Computed values

[DFT-HSE06] PCl5 (space group P4/nmm): calculated energy gap = 3.71 eV
[r2SCAN+U+rVV10] Bi2FeO5 (space group I4_1/a): calculated energy gap = 1.37 eV
[DFT-HSE06] Cs2BaI4 (space group R-3): calculated energy gap = 4.60 eV
[HSE06+D3] ScSn2SbS6 (space group P-1): calculated energy gap = 0.28 eV
[DFT-HSE06] Ca5TeS4 (space group R-3m): calculated energy gap = 1.82 eV
[DFT-r2SCAN] SrNb2O5 (space group Amm2): calculated energy gap = 0.00 eV
[DFT-HSE06] Ge2V3S6 (space group R-3): calculated energy gap = 2.34 eV
[DFT-HSE06] Zn2Co3IrS8 (space group P4_332): calculated energy gap = 1.83 eV
[r2SCANh] MnZrO3 (space group R3c): calculated energy gap = 4.15 eV
[DFT-r2SCAN] V5Ni (space group Cmmm): calculated energy gap = 0.00 eV
[DFT-r2SCAN] Ti4MnIn2Ga (space group P4/mmm): calculated energy gap = 0.00 eV
[DFT-HSE06] Li4Hg2O3 (space group C2/m): calculated energy gap = 1.41 eV
[DD-RSH-CAM] AlPO4 (space group P-1): calculated energy gap = 10.75 eV [measured: AlPO4 (phase not stated): optical gap = 8.1 eV]
[HSEsol] Fr2ScInCl6 (space group Fm-3m): calculated energy gap = 3.63 eV
[DFT-HSE06] Ba2Fe3O7 (space group P-421m): calculated energy gap = 1.04 eV
[r2SCAN+rVV10] Y2CoSe2F4 (space group P3m1): calculated energy gap = 0.00 eV
[DFT-r2SCAN] Mn4NiIr (space group P4/mmm): calculated energy gap = 0.00 eV
[DFT-r2SCAN] Mo2C (space group Pnnm): calculated energy gap = 0.00 eV [measured: MoC0.5 (alloy, β, hexagonal, P63/mmc): band gap = 0 eV (a metal, no gap)]
[DFT-r2SCAN] Zr2N (space group P-1), no spin: calculated energy gap = 0.00 eV
[r2SCAN+U+rVV10] Co5TeO7 (space group P21): calculated energy gap = 1.79 eV
[DFT-HSE06] Cs3RbCaCr3I12 (space group R-3): calculated energy gap = 1.68 eV
[HSE06+D3] MgGeO2(OH)2 (space group Pm): calculated energy gap = 5.64 eV
[r2SCAN+rVV10] MgSb2SiTe6 (space group Pnma): calculated energy gap = 0.93 eV
[DFT-HSE06] SrIrO4 (space group P2_1/c): calculated energy gap = 2.01 eV
[DFT-HSE06] HgP2 (space group P6_3/mmc): calculated energy gap = 0.41 eV
[DFT-HSE06] Mo2B2O9 (space group Pm): calculated energy gap = 3.01 eV
[DFT-r2SCAN] SrTa2H7 (space group I4_1md): calculated energy gap = 0.00 eV
[DFT-r2SCAN] BaMoAgP3 (space group P21/m): calculated energy gap = 0.12 eV
[DFT-HSE06] NaCaAlIrO6 (space group P4/n): calculated energy gap = 1.17 eV
[r2SCAN+rVV10] MgIn2S4 (space group P2/m): calculated energy gap = 0.59 eV
[DFT-r2SCAN] Al2MoO6 (space group P-31m), no spin: calculated energy gap = 1.96 eV
[DFT-r2SCAN] SrNiF6 (space group P2/c), treated as non-magnetic: calculated energy gap = 1.93 eV